{"formula": "WTa3S7Se", "sg": "Cm", "xc": "rVV10", "density of electronic states g(E) within roughly 0.4 eV on either side of the Fermi level [states/eV per atom]": 0.526}
{"formula": "Co4Fe", "sg": "P-3m1", "case": "Ru_Fe defect, 16.7% Ru doping", "xc": "r2SCAN+rVV10", "density of electronic states g(E) within roughly 0.4 eV on either side of the Fermi level [states/eV per atom]": 0.750, "spin polarization ratio near the Fermi energy [%]": -57.86, "largest single-site spin moment (m_max) [μ_B]": 2.794}